DFT results

| Compound | Symmetry | Method | Remark | Energy of mixing from Ba2ScAsO6 and Ba2ScAsS6 in the Fm-3m structure [meV/atom] |
|---|---|---|---|---|
| AsBa2O3S3Sc | Fmm2 | DFT (PBEsol) | doubtful: the cell and its end members may not have kept one structure | 165.1 |
| AsBa2O4S2Sc | I4/mmm | rVV10 | doubtful: it includes the strain energy of another functional's geometry | 240.6 |